orthorhombic Mn2SnS4 (Cmmm) / r2SCAN meta-GGA / B/G ratio: 1.61 / longitudinal elastic wave velocity (v_l): 5.07 km/s / v_t: 2.96 km/s / mean acoustic wave velocity: 3.28 km/s / Debye temperature T_D: 359 K / minimum lattice thermal conductivity κ_min: 0.83 W/(m K)
monoclinic AgMg2WO6 (P21/c) / r2SCAN meta-GGA / B/G ratio: 2.00 / longitudinal elastic wave velocity (v_l): 5.97 km/s / v_t: 3.27 km/s / mean acoustic wave velocity: 3.65 km/s / Debye temperature T_D: 484 K / minimum lattice thermal conductivity κ_min: 1.4 W/(m K)
monoclinic FeTaTe2 (P21/c) / r²SCAN+rVV10 (remark: metallic, and in good metals electrons carry most of the heat) / B/G ratio: 2.22 / longitudinal elastic wave velocity (v_l): 2.68 km/s / v_t: 1.42 km/s / mean acoustic wave velocity: 1.59 km/s / Debye temperature T_D: 165 K / minimum lattice thermal conductivity κ_min: 0.37 W/(m K)
monoclinic Zr2TiNi2Pd2As4 (Pm) / r2SCAN meta-GGA (remark: metallic, and in good metals electrons carry most of the heat) / B/G ratio: 2.30 / longitudinal elastic wave velocity (v_l): 5.34 km/s / v_t: 2.80 km/s / mean acoustic wave velocity: 3.13 km/s / Debye temperature T_D: 365 K / minimum lattice thermal conductivity κ_min: 0.93 W/(m K)
rhombohedral BaCa6Mg (R-3m) / r2SCAN meta-GGA (remark: metallic, and in good metals electrons carry most of the heat) / B/G ratio: 2.53 / longitudinal elastic wave velocity (v_l): 3.50 km/s / v_t: 1.78 km/s / mean acoustic wave velocity: 2.00 km/s / Debye temperature T_D: 171 K / minimum lattice thermal conductivity κ_min: 0.32 W/(m K)
orthorhombic indium phosphate (Pnma) / r2SCAN meta-GGA / B/G ratio: 1.88 / longitudinal elastic wave velocity (v_l): 6.17 km/s / v_t: 3.44 km/s / mean acoustic wave velocity: 3.84 km/s / Debye temperature T_D: 493 K / minimum lattice thermal conductivity κ_min: 1.4 W/(m K)
tetragonal Y4SbTe3 (I4/mmm) / r²SCAN+rVV10 (remark: metallic, and in good metals electrons carry most of the heat) / B/G ratio: 2.08 / longitudinal elastic wave velocity (v_l): 4.24 km/s / v_t: 2.30 km/s / mean acoustic wave velocity: 2.56 km/s / Debye temperature T_D: 248 K / minimum lattice thermal conductivity κ_min: 0.52 W/(m K)
rhombohedral SrZr(BO3)2 (R-3) / r2SCAN meta-GGA / B/G ratio: 2.27 / longitudinal elastic wave velocity (v_l): 6.59 km/s / v_t: 3.47 km/s / mean acoustic wave velocity: 3.88 km/s / Debye temperature T_D: 501 K / minimum lattice thermal conductivity κ_min: 1.4 W/(m K)